At the LAK on r2SCAN geometries level, an O atom (bonded to 1 In and 2 Ga; 3.96 Å from the defect) at interstitial H (charge -1; as a hydroxyl; nearest metals Ga at 2.5 Å, In at 2.6 Å, Ga at 2.8 Å, In at 2.9 Å and Ga at 2.9 Å) in amorphous indium gallium oxide with an atomic In:Ga ratio of 1:2 (remark: such values missed their lab check; a learned potential made the glass; metals trap two of the electrons, and in HSE06 such forms are almost never as stable as charge +1; includes a lasting rearrangement of the glass) shows a quadrupole coupling C_Q of ¹⁷O of 4.89 MHz.

According to HSE06 on r2SCAN geometries, an O atom (of a hydroxyl; neighbours Ga at 1.85 Å (which has 4 O), Zn at 1.97 Å (4 O); H at 0.971 Å; 0.97 Å from the defect) at interstitial H (charge +1; as a hydroxyl; nearest metals Ga at 2.4 Å, Zn at 2.6 Å, Ga at 2.7 Å, Zn at 2.9 Å and Ga at 3.1 Å) in amorphous gallium zinc oxide with an atomic Ga:Zn ratio of 1:1 (remark: such values missed their lab check; a learned potential made the glass) has a quadrupole coupling C_Q of ¹⁷O of 7.10 MHz and a field-gradient asymmetry η of 0.79.

According to LAK on r2SCAN geometries, an O atom (bonded to 2 In and 2 Zn; 3.63 Å from the defect) at an O vacancy (charge +2; the missing O was bonded to 4 Zn; nearest metals Zn at 2.0 Å, Zn at 2.4 Å, Zn at 2.8 Å, Zn at 2.8 Å and Zn at 3.1 Å) in amorphous In-Zn oxide (In:Zn = 1:2) (remark: such values missed their lab check; a learned potential made the glass; includes a lasting rearrangement of the glass) has a quadrupole coupling C_Q of ¹⁷O of 1.16 MHz.

At the LAK on r2SCAN geometries level, an O atom (bonded to 3 In and 1 Zn; 3.17 Å from the defect) at an O vacancy (charge +2; the missing O was bonded to 2 In and 1 Zn; nearest metals Zn at 1.9 Å, In at 2.2 Å, In at 2.3 Å, In at 3.2 Å and In at 3.5 Å) in amorphous multicomponent oxide with In, Ga and Zn cations in a mole ratio of 10:1:1 (remark: such values missed their lab check; a learned potential made the glass) shows a quadrupole coupling C_Q of ¹⁷O of -3.52 MHz.

According to LAK on r2SCAN geometries, an O atom (bonded to 3 In and 1 Zn; 3.31 Å from the defect) at interstitial H (charge -1; as a hydroxyl; nearest metals Zn at 2.4 Å, In at 2.6 Å, In at 2.6 Å, In at 2.7 Å and In at 2.9 Å) in amorphous indium zinc oxide with an atomic In:Zn ratio of 5:1 (remark: such values missed their lab check; a learned potential made the glass; metals trap two of the electrons, and in HSE06 such forms are almost never as stable as charge +1; includes a lasting rearrangement of the glass) has a quadrupole coupling C_Q of ¹⁷O of 3.08 MHz.

According to HSE06 on r2SCAN geometries, an O atom (bonded to 1 In, 1 Ga and 1 Zn; 3.59 Å from the defect) at interstitial H (charge +1; as a hydroxyl; nearest metals Ga at 2.4 Å, Zn at 2.5 Å, Ga at 2.7 Å, Zn at 2.8 Å and In at 2.9 Å) in amorphous multicomponent oxide with In, Ga and Zn cations in a mole ratio of 1:1:2 (remark: such values missed their lab check; a learned potential made the glass) has a quadrupole coupling C_Q of ¹⁷O of 5.15 MHz.

At the HSE06 on r2SCAN geometries level, an O atom (bonded to 4 In; 3.81 Å from the defect) at an O vacancy (charge +2; the missing O was bonded to 2 In and 1 Ga; nearest metals Ga at 2.6 Å, In at 2.6 Å, In at 2.8 Å, In at 3.2 Å and In at 3.4 Å) in amorphous In-Ga oxide (In:Ga = 2:1) (remark: such values missed their lab check; a learned potential made the glass; includes a lasting rearrangement of the glass) shows a quadrupole coupling C_Q of ¹⁷O of -3.19 MHz.

At the r²SCAN level, an O atom (bonded to 3 In and 1 Zn; 3.87 Å from the defect) at interstitial H (charge -1; as a hydroxyl; nearest metals Zn at 2.6 Å, In at 2.6 Å, In at 2.9 Å, In at 2.9 Å and In at 3.0 Å) in amorphous multicomponent oxide with In, Ga and Zn cations in a mole ratio of 2:1:2 (remark: such values missed their lab check; a learned potential made the glass; it may ionize in a larger cell; metals trap two of the electrons, and in HSE06 such forms are almost never as stable as charge +1) shows a quadrupole coupling C_Q of ¹⁷O of 3.78 MHz and a field-gradient asymmetry η of 0.06.

According to HSE06 on r2SCAN geometries, an O atom (bonded to 2 Ga and 1 Zn; 2.94 Å from the defect) at an O vacancy (charge +2; the missing O was bonded to 3 Ga; nearest metals Ga at 2.2 Å, Ga at 2.3 Å, Ga at 2.4 Å, Ga at 2.9 Å and Ga at 3.3 Å) in amorphous gallium zinc oxide with an atomic Ga:Zn ratio of 5:1 (remark: such values missed their lab check; a learned potential made the glass) has a quadrupole coupling C_Q of ¹⁷O of 5.40 MHz.

According to HSE06 on r2SCAN geometries, an O atom (bonded to 2 In and 2 Zn; 3.52 Å from the defect) at an O vacancy (charge +2; the missing O was bonded to 2 In and 2 Zn; nearest metals Zn at 2.1 Å, In at 2.2 Å, In at 2.4 Å, Zn at 3.1 Å and In at 3.8 Å) in amorphous multicomponent oxide with In, Ga and Zn cations in a mole ratio of 3:1:1 (remark: such values missed their lab check; a learned potential made the glass) has a quadrupole coupling C_Q of ¹⁷O of 4.35 MHz.

According to r²SCAN, an O atom (bonded to 2 In, 1 Ga and 1 Zn; 2.70 Å from the defect) at an O vacancy holding one H (charge +1; as H on metal; the missing O was bonded to 2 In and 1 Ga; nearest metals Ga at 1.9 Å, In at 2.3 Å, In at 2.3 Å, Zn at 3.0 Å and In at 3.7 Å) in amorphous In-Ga-Zn oxide (In:Ga:Zn = 1:2:1) (remark: such values missed their lab check; a learned potential made the glass) has a quadrupole coupling C_Q of ¹⁷O of -3.74 MHz and a field-gradient asymmetry η of 0.56.

At the r²SCAN level, an O atom (bonded to 2 In and 2 Zn; 3.77 Å from the defect) at an O vacancy holding two H (charge +2; as one H on metal and a hydroxyl; the missing O was bonded to 3 In and 1 Zn; nearest metals In at 2.1 Å, In at 2.1 Å, In at 2.6 Å, Zn at 2.9 Å and In at 3.2 Å) in amorphous indium zinc oxide with an atomic In:Zn ratio of 2:1 (remark: such values missed their lab check; a learned potential made the glass) shows a quadrupole coupling C_Q of ¹⁷O of 1.40 MHz and a field-gradient asymmetry η of 0.61.